DFT results

Compound, Symmetry, Case, Functional, Remark, Result
gaseous WF5(OSiMe3), -, name: pentafluoro(trimethylsiloxo)tungsten, ωB97M-V without VV10//ωB97X-D3(BJ), -, dipole moment 5.66 D
gaseous MoF5(NHMe)⁻, -, "doublet, anion of: pentafluoro(methylamido)molybdenum", ωB97X-D3(BJ), -, largest F-Mo-N angle 178 degrees
hydroxylated m-ZrO2(-111) at a bridging OH coverage of 4.5 nm⁻², -, "surface Zr atom (bonded to 6 O, and to Cl of the adsorbate; 1.2 Å below the adsorbate-free surface's top heavy atom) beside reacted SiH2Cl2 (split into SiH2 (on O) and 2 × Cl (on Zr)), adsorption density 0.75 nm⁻²", HSE06 ΔSCF on r2SCAN+rVV10 geometries, "its lab check passed, but had no case like this; other products may be lower; less sure for a transition metal in a compound", core-level Zr 3d5/2 binding-energy shift (relative to the substrate's own line) 0.20 eV
monoclinic (P21/c) HfO2 with Sc on 6.25% of the cation sites and compensating vacancies on 1.56% of the O sites, -, "clamped to the polar phase's (111) plane at +1% biaxial strain, in its own lowest orientation, one quasi-random Hf30Sc2O63 cell", LDA, not checked against measurements, "mean static permittivity (at fixed strain) 18.1; static permittivity normal to the film (at fixed strain, with its long axis at about 55° to the film's normal, its twofold axis at about 55° to the film's normal and the normal within its obtuse angle) 19.1; mean optical permittivity 5.13; lowest principal static permittivity (at fixed strain) 15.9; middle principal static permittivity (at fixed strain) 18.8; highest principal static permittivity (at fixed strain) 19.7"
the reaction Nb(CH3NCH2)(N(CH3)2)* → Nb(N(CH3)2)* + CH3NCH2* on Si-terminated NbSi2(10-12), -, -, RPBE//rev-vdW-DF2, the saddle has no imaginary mode on a rigid slab, activation barrier from the adsorbed reactant 1.04 eV
gas-phase reaction PtCl2(cod) → PtCl(cod) + Cl, -, "cod: 1,5-cyclooctadiene", a collision-limit estimate on CCSD(T)//PBE0-D3(BJ), not checked against measurements, log10 of an upper bound on the high-pressure rate constant in s⁻¹ (200 °C) -20.9; log10 of an upper bound on the high-pressure rate constant in s⁻¹ (300 °C) -14.1; log10 of an upper bound on the high-pressure rate constant in s⁻¹ (400 °C) -9.4
gaseous RuOI⁻, -, "quintet, anion of: iodooxoruthenium", PBE0-D3(BJ)//ωB97X-D3(BJ), -, electronic energy of the triplet relative to the quintet 0.44 eV
Sc5Ge3, P63/mcm, r2SCAN structure, r2SCAN + spin-orbit coupling + Boltzmann transport with a constant mean free path, the same calculation in r2SCAN missed its lab check, apparent carrier density from the size of the mean Hall coefficient at 295 K 0.975 ×10²² cm⁻³; Hall mobility at 295 K per nm of mean free path 1.81 cm²/(V s)
amorphous phase of In-Ga-Zn-O with 4:1:1 cation stoichiometry, -, "O atom (bonded to 4 In; 3.75 Å from the defect) at interstitial H (charge +1; as a hydroxyl; nearest metals In at 2.7 Å, In at 2.8 Å, In at 2.9 Å, In at 3.0 Å and In at 3.1 Å)", r2SCAN, such values missed their lab check; a learned potential made the glass; includes a lasting rearrangement of the glass, quadrupole coupling C_Q of ¹⁷O -2.13 MHz; field-gradient asymmetry η 0.69
"Y–In pair (neutral atoms, isolated)", -, "ΔE = E_pair − ΣE_atom, lowest electronic state identified", scalar-relativistic MP2, not checked against measurements, interaction energy (0.4 Å apart) 5361.1 eV; interaction energy (0.45 Å apart) 3794.5 eV; interaction energy (0.5 Å apart) 2779.4 eV; interaction energy (0.6 Å apart) 1601.6 eV; interaction energy (0.7 Å apart) 961.4 eV; interaction energy (0.8 Å apart) 575.4 eV
"Kr–Sb pair (neutral atoms, isolated)", -, "lowest-energy state found, ratio of the interatomic potential to the unscreened nuclear repulsion", scalar-relativistic r2SCAN, not checked against measurements, screening function (3.5 Å apart) 1.2e-05; screening function (3.75 Å apart) 4.55e-06
gas-phase reaction Al(dmap)3 → Al(dmap)2 + dmap, -, dmap: 1-dimethylamino-2-propoxo, PBE0-D3(BJ), not checked against measurements, bond dissociation enthalpy at 298 K 473.2 kJ/mol; reaction entropy at 298 K and 1 bar 221 J/(mol K)
amorphous indium gallium oxide with an atomic In:Ga ratio of 1:5, -, metal with a share of the trapped electrons at an O vacancy holding one H (charge -1; with two electrons trapped on metals), r2SCAN ΔSCF, "not checked against measurements; a learned potential made the glass; without the cell's charged background, about 0.2 eV higher per unit of positive charge; some sites include a lasting rearrangement of the glass; most sites are probably less stable than at charge +1", "core-level Ga 2p binding-energy shift (relative to its element's mean in the defect-free film, mean over 7 sites where that is Ga) -0.46 eV; core-level Ga 2p binding-energy shift (relative to its element's mean in the defect-free film, lowest of 7 sites where that is Ga) -0.81 eV; core-level Ga 2p binding-energy shift (relative to its element's mean in the defect-free film, highest of 7 sites where that is Ga) -0.30 eV"
reaction Ti(N(CH3)2)2* + H* → Ti(N(CH3)2)* + HN(CH3)2* on N/Ti-terminated TiN(100), -, -, RPBE//rev-vdW-DF2, "the saddle is only one stage's, and another may be higher; DFT didn't follow the whole path", activation barrier from the separately adsorbed reactants 1.43 eV
"h-BN-like Al0.83Sc0.17N with 16.7% Lu substitution on the cation sublattice, layers constrained to be planar", -, "σ = 0, single SQS configuration, Al32Sc8Lu8N48", r2SCAN, not checked against measurements, energy relative to the wurtzite phase 136.3 meV per formula unit
"4H-SiC(0001), with one H on each top Si atom, after adsorbing 3.1 HF per nm²", -, "reaction HF(g) → HF(surface, split or whole), 0.98 nm² supercell", rev-vdW-DF2//r2SCAN+rVV10, "r2SCAN+rVV10 missed its lab check on metals; a rebuilt layer, which a real surface needn't reach; on the hexagonally stacked one of this polytype's two terraces", mean reaction energy (from zero up to this coverage) -0.89 eV; mean reaction energy (from 2.0 per nm² up to this coverage) -1.00 eV
WOF4 adsorbed on the Si-terminated (112) surface of tetragonal WSi2, -, -, detailed balance with unit sticking on r2SCAN+rVV10//rev-vdW-DF2, the same calculation in rev-vdW-DF2 missed its lab check on binding energies, log10 of the desorption rate constant in s⁻¹ (200 °C) 10.1; log10 of the desorption rate constant in s⁻¹ (300 °C) 11.1; log10 of the desorption rate constant in s⁻¹ (400 °C) 11.7
ZrCl⁻ + NH2 channel of dissociative attachment to ZrCl(NH2) in the gas phase, -, -, PBE0-D3(BJ)//ωB97X-D3(BJ), not checked against measurements; a ground state's spin is unsure, thermochemical threshold energy at 0 K 3.40 eV
amorphous Si3N4 with 4.3 NH2 and 4.3 NH per nm², -, "reaction Hthd → thd* + H* (by O-H scission, opening one of the surface's Si-N bonds; Hthd = 2,2,6,6-tetramethyl-3,5-heptanedione (enol)), 2.33 nm² cell, gas at 10 Pa", transition-state theory on r2SCAN+rVV10, this method missed its lab check on sticking probabilities; its edge-sharing tetrahedra may be unusually reactive; one patch of a glass that a learned potential made; the slab has a lower form; with estimated vibrations, log10 of the prefactor of the reaction from the adsorbed state in s⁻¹ (250 °C) 11.7; log10 of the rate constant of the reaction from the adsorbed state in s⁻¹ (250 °C) 7.0
Pca2₁ HfO2 with Si on 6.25% and Ce on 6.25% of the cation sites, -, "cell and ions relaxed to zero stress, single Hf28Si2Ce2O64 SQS cell, single-domain state, 1 along the long axis, 3 along P measured from the fluorite phase", LDA, not checked against measurements, "piezoelectric constant d33 -4.0 pm/V; piezoelectric constant d31 -1.1 pm/V; piezoelectric constant d32 -3.1 pm/V; piezoelectric constant d15 -1.1 pm/V; piezoelectric constant d24 12.2 pm/V; piezoelectric constant d33,f of a clamped film (along c) -5.37 pm/V"
"HfO2, polar orthorhombic phase (Pca21)", -, "in-plane lattice fixed to the polar phase's (011) plane at +1% biaxial strain, most stable orientation of this phase", HSE06 on r2SCAN+rVV10 geometries, not checked against measurements, energy relative to the polar Pca21 film 0.0 meV per formula unit
Mg-substituted wurtzite ZnO (50% of all cation sites) with neighboring c-plane cation layers filled one by one, -, "σ = 0, Zn24Mg24O48 cell, uniform +P → layered hexagonal → −P switching", LDA, -, spontaneous polarization (half the charge switched along c) 81.6 μC/cm²
"bare NiSi(010), in the setting Pnma, whose b is the shortest axis", -, "O atom (bonded to H and C, and to Si of the surface; donating an H bond to O) of intact adsorbed hexafluoroacetylacetone (enol), coverage 0.89 per nm²", RPBE ΔSCF on r2SCAN+rVV10 geometries, "not checked against measurements; the thin slab distorts; the surface is metastable, as it has a lower form", "core-level O 1s binding-energy shift (relative to O bonded to H and C in gaseous Hhfac, after adding the adsorbate-free surface's work function) -2.06 eV"
gaseous W(CO)4(CNMe), -, name: tetracarbonyl(methyl isocyanide)tungsten, r2SCAN-D4//ωB97X-D3(BJ), not checked against measurements, vertical ionization energy 7.64 eV; adiabatic ionization energy 7.61 eV; vertical electron affinity 1.50 eV; adiabatic electron affinity 1.94 eV; anion vertical detachment energy 2.25 eV
α-cristobalite SiO2(101) with 4.9 single silanols per nm², -, "etch step (*O)SiF3 + PF5(g) → *OPF4 + SiF4(g) (PF5 breaking the last Si-O back bond; once the site has reacted with 2 HF), 1.63 nm² cell", r2SCAN+rVV10, -, length of the new O-P bond in the product 1.56 Å
cobalt (Co), P63/mmc, "freestanding 0.86-nm-diameter nanowire oriented along the [10-10] direction, temperature 300 K, axial current flow, 24 atoms in the 1D unit cell", PBEsol, not checked against measurements; a lower magnetic state may have been missed, ballistic conductance (Fermi level shifted by -0.2 eV) 6.12 G₀; ballistic conductance (Fermi level shifted by -0.1 eV) 6.71 G₀; ballistic conductance (Fermi level shifted by +0.1 eV) 7.79 G₀; ballistic conductance (Fermi level shifted by +0.2 eV) 8.25 G₀
amorphous In-Ga-Zn oxide (In:Ga:Zn = 3:1:2), -, "O atom (bonded to 1 In, 1 Ga and 1 Zn; 2.77 Å from the defect) at an O vacancy holding one H (charge +1; as H on metal; the missing O was bonded to 4 In; nearest metals In at 2.1 Å, In at 2.3 Å, In at 2.3 Å, In at 2.5 Å and Ga at 3.5 Å)", r2SCAN, such values missed their lab check; a learned potential made the glass, quadrupole coupling C_Q of ¹⁷O 5.39 MHz; field-gradient asymmetry η 0.45
the second intermediate in the aqueous cleavage of the Hf-O bond of Hf(OH)3-OSi(OH)3 (a cluster model of a silicate of Hf) by H3PO4, -, "3 further explicit waters, etchant at 1 mol/L, a path on which the metal first binds the new group; at this point: with the bond whole and a new group other than water on the metal", B3LYP-D4/C-PCM, -, Hf-O distance (bond to the leaving group) 2.313 Å
gaseous SCl, -, name: sulfur monochloride, PBE0-D3(BJ)//ωB97X-D3(BJ), not checked against measurements, vertical ionization energy 9.65 eV; vertical electron affinity 2.22 eV; anion vertical detachment energy 2.49 eV
TiAl, P4/mmm, "interstitial S, under 1 bar of S2, if no compound forms", PBEsol on rescaled r2SCAN geometries, "not checked against measurements; run without spin, though r2SCAN would give the crystal moments", log10 of the solubility in S atoms per host atom (800 °C) -2.4
W in place of one Mo atom 1.4 Å below the Mo(100) surface, -, -, r2SCAN+rVV10 on rescaled rev-vdW-DF2 geometries, the same calculation in rev-vdW-DF2 missed its lab check on pure metals, "substitution energy (W taken from solid W, Mo returned to solid Mo) 0.04 eV; segregation energy (from the like site 4.6 Å deep, negative if this site is favored) 0.02 eV"
reaction Co(acac)3* → Co(CH3C(O)CHC(CH2)O)(acac)2* + H* on Co/Si-terminated CoSi(100), -, acac: acetylacetonate, rev-vdW-DF2, this method missed its lab check, activation barrier from the adsorbed reactant 0.73 eV; energy of the transition state relative to the gas-phase reactant -1.43 eV